| formula | system | method | remark | log10(k<sub>Eyring</sub>/s⁻¹) per bond at 80 °C with 1 mol/L pre-associated etchant | log10(k<sub>Eyring</sub>/s⁻¹) per bond at 160 °C with 1 mol/L pre-associated etchant |
|---|---|---|---|---|---|
| Si–O bond cleavage by H<sub>2</sub>SO<sub>4</sub> in the low-k organosilicate cluster model Si(OSiH<sub>3</sub>)<sub>2</sub>(CH<sub>3</sub>)-OSiH<sub>3</sub> in aqueous solution | 1 M pre-complexed etchant, +3 explicit H2O, associative route | PBE0-D3(BJ)/SMD//B3LYP-D4 | this method missed its lab check; the change with temperature is unreliable | -1.9 | -1.0 |